First-principles data

hexagonal boron nitride, B–vacancy complex (B_N–V_N), at the measured lattice, charge 0, spin 1/2, about Cs symmetry, nucleus: B with 3 B at 1.58 to 1.63 Å, part of the defect and with the most spin
functional: r2SCAN on HSE06 geometries
quadrupole coupling eQVzz/h of ¹¹B: 4.51 MHz
net spin on the atom (in its Voronoi cell): 0.386 electrons